With HSE06, we obtain for an O vacancy near the interface of amorphous SiO2 on amorphous InGaZnO4 (2.2 Å into the amorphous InGaZnO4 from interface 2) (remark: one site in one model; a metastable level; the glass itself may hold the carrier; this method missed its lab check) a thermodynamic charge-state transition energy (+1/0) measured from the valence band top of amorphous InGaZnO4 of 2.10 eV.
With HSE06, we obtain for V_O defect in the interface region of a-Al2O3 on a-InGaZnO4 (0.2 Å from interface 1 on the amorphous InGaZnO4 side) (remark: one site in one model; one charge is only metastable; the glass itself may hold the carrier; a lower structure may be missing; this method missed its lab check) a thermodynamic charge-state transition energy (+2/+1) measured from the valence band top of amorphous InGaZnO4 of 3.30 eV and a thermodynamic charge-state transition energy (+2/0) measured from the valence band top of amorphous InGaZnO4 of 2.71 eV.